First-principles data

r2SCAN+rVV10 predicts that a top La atom (originally bonded to 9 F) carrying 2 C2H5 (the surface has 2 F fewer) on (0001)-oriented LaF$_3$ surface (1.33 nm² cell) (remark: a state may be metastable) has a Bader charge q of the lanthanum atom of 2.30 e, a Q$_{Bader}$(ligands, total) of -1.26 e, an outward displacement of the La atom of 0.01 Å, a shortest La–surface bond length of 2.35 Å and a no. of La-surface bonds left of 7.
HSE06 predicts that La on Ru's site in a stack of amorphous HfO2 between Ru(0001) electrodes (1.0 Å from the electrode's outer plane at interface 1, at a site bonded to 1 Hf + 9 Ru, 10.5×10¹³ per cm²) (remark: one site in one model; the defect moves or rebonds away from this site; run without spin) has a charge state of the La atom by Bader charge partitioning of 1.51 e.
r²SCAN predicts that a substitutional La impurity at the Ti site in rhombohedral BaTiO$_3$ has a Q$_{Bader}$(La), q = -1 of 2.04 e.
r²SCAN predicts that a substitutional La impurity at the Nb site in ferroelectric LiNbO$_3$ has a Q$_{Bader}$(La), q = +4 of 2.21 e, a Q$_{Bader}$(La), q = +2 of 2.20 e and a Q$_{Bader}$(La), q = -2 of 2.14 e.
r2SCAN+rVV10 gives a substitutional La impurity at the Cd site in wurtzite CdS a Q$_{Bader}$(La), q = +1 of 1.93 e.
r²SCAN predicts that a La substitutional in diamond cubic Si (#227) (remark: may be far off, from a poor partition) has a Q$_{Bader}$(La), q = +1 of 1.40 e, a Q$_{Bader}$(La), q = 0 of 1.41 e and a Q$_{Bader}$(La), q = -1 of 1.43 e.
r²SCAN gives a substitutional La impurity at the In site in cubic In$_2$O$_3$ (on the 24d site with 6 O neighbours at a mean 2.19 Å) a Q$_{Bader}$(La), q = +2 of 2.10 e and a Q$_{Bader}$(La), q = 0 of 2.13 e.
HSE06 gives La_Ti in a stack of (010)-oriented m-ZrO$_2$ between (001)-oriented TiN electrodes with an O excess of 5.5 nm⁻² (in the electrode's outer plane at interface 1, at a site bonded to 5 N + 1 O, 9.2×10¹³ per cm²) (remark: one site in one model) a charge state of the La atom by Bader charge partitioning of 1.98 e.
r2SCAN+rVV10 gives a top La atom (originally bonded to 6 O) carrying 2 hfac (the surface has 2 H on its O atoms) on hexagonal La$_2$O$_3$(0001) with no adsorbed species (1.20 nm² cell) a Bader charge q of the lanthanum atom of 2.17 e, a Q$_{Bader}$(ligands, total) of -1.79 e, an outward displacement of the La atom of 0.07 Å, a shortest La–surface bond length of 2.33 Å and a no. of La-surface bonds left of 5.
r²SCAN gives a substitutional La impurity at the Al site in YAG (Y$_3$Al$_5$O$_{12}$) (#230) (on the 16a site with 6 O neighbours at a mean 1.92 Å) (remark: this charge state isn't settled; may be far off, from a poor partition) a Q$_{Bader}$(La), q = -1 of 2.02 e.
r²SCAN gives a substitutional La impurity at the Si site in zinc-blende Ge$_{0.5}$Si$_{0.5}$ a Q$_{Bader}$(La), q = +1 of 1.43 e, a Q$_{Bader}$(La), q = 0 of 1.45 e and a Q$_{Bader}$(La), q = -1 of 1.47 e.
r2SCAN+rVV10 gives a top La atom (originally bonded to 8 Cl) carrying 1 CH3COO (the surface has 1 Cl fewer) on (10$\bar{1}$0)-oriented LaCl$_3$ surface (1.96 nm² cell) a Bader charge q of the lanthanum atom of 2.18 e, a Q$_{Bader}$(ligands, total) of -0.70 e, an outward displacement of the La atom of 0.03 Å, a shortest La–surface bond length of 2.91 Å and a no. of La-surface bonds left of 7.